Computed values

an isolated pair of neutral H and B atoms, lowest electronic state found, spin-unrestricted by scalar-relativistic r2SCAN -> net number of unpaired spins (0.6 Å apart) 0.00, net number of unpaired spins (0.7 Å apart) 0.00, net number of unpaired spins (0.8 Å apart) 0.00, net number of unpaired spins (0.9 Å apart) 0.00, net number of unpaired spins (1 Å apart) 0.00
Rb + Lu system (two neutral atoms in free space), lowest electronic state found, unrestricted calculation by scalar-relativistic Hartree-Fock (remark: unlike r2SCAN's) -> net number of unpaired spins (1.3 Å apart) 2, net number of unpaired spins (1.4 Å apart) 2, net number of unpaired spins (1.5 Å apart) 2
Al + Pt system (two neutral atoms in free space), lowest electronic state found, unrestricted calculation by scalar-relativistic Hartree-Fock (remark: unlike r2SCAN's) -> net number of unpaired spins (0.25 Å apart) 3
an isolated pair of neutral Mg and Cs atoms, lowest electronic state found, spin-unrestricted by scalar-relativistic Hartree-Fock (remark: unlike r2SCAN's) -> net number of unpaired spins (0.45 Å apart) 5, net number of unpaired spins (0.5 Å apart) 5, net number of unpaired spins (0.8 Å apart) 3, net number of unpaired spins (1 Å apart) 3, net number of unpaired spins (1.1 Å apart) 3, net number of unpaired spins (1.2 Å apart) 3
B + Cs system (two neutral atoms in free space), lowest electronic state found, unrestricted calculation by scalar-relativistic r2SCAN (remark: the basis may hold a barely bound electron too tightly) -> net number of unpaired spins (0.15 Å apart) 0.00, net number of unpaired spins (0.45 Å apart) 2
an isolated pair of neutral Tc and Pd atoms, lowest electronic state found, spin-unrestricted by scalar-relativistic MP2 (remark: unlike r2SCAN's) -> net number of unpaired spins (0.7 Å apart) 5, net number of unpaired spins (0.8 Å apart) 5, net number of unpaired spins (1 Å apart) 1, net number of unpaired spins (1.6 Å apart) 1
Sr + Au system (two neutral atoms in free space), lowest electronic state found, unrestricted calculation by scalar-relativistic r2SCAN -> net number of unpaired spins (2.4 Å apart) 1
Cr + Ba system (two neutral atoms in free space), lowest electronic state found, unrestricted calculation by scalar-relativistic MP2 (remark: unlike r2SCAN's) -> net number of unpaired spins (1.3 Å apart) 2, net number of unpaired spins (2 Å apart) 0.00, net number of unpaired spins (2.4 Å apart) 6, net number of unpaired spins (2.6 Å apart) 6
Cl + V system (two neutral atoms in free space), lowest electronic state found, unrestricted calculation by scalar-relativistic LDA (remark: unlike r2SCAN's) -> net number of unpaired spins (0.9 Å apart) 2, net number of unpaired spins (1.1 Å apart) 4, net number of unpaired spins (1.2 Å apart) 2, net number of unpaired spins (1.3 Å apart) 2, net number of unpaired spins (1.4 Å apart) 2, net number of unpaired spins (1.5 Å apart) 2
C + Se system (two neutral atoms in free space), lowest electronic state found, unrestricted calculation by scalar-relativistic r2SCAN -> net number of unpaired spins (0.125 Å apart) 2, net number of unpaired spins (0.15 Å apart) 2, net number of unpaired spins (0.2 Å apart) 2, net number of unpaired spins (0.25 Å apart) 2, net number of unpaired spins (0.3 Å apart) 2, net number of unpaired spins (0.35 Å apart) 2
Mn + W system (two neutral atoms in free space), lowest electronic state found, unrestricted calculation by scalar-relativistic CCSD(T) (remark: unlike r2SCAN's) -> net number of unpaired spins (0.7 Å apart) 1
As + Xe system (two neutral atoms in free space), lowest electronic state found, unrestricted calculation by scalar-relativistic r2SCAN -> net number of unpaired spins (1.4 Å apart) 1, net number of unpaired spins (1.5 Å apart) 1, net number of unpaired spins (1.6 Å apart) 1, net number of unpaired spins (1.8 Å apart) 1, net number of unpaired spins (2 Å apart) 1, net number of unpaired spins (2.2 Å apart) 1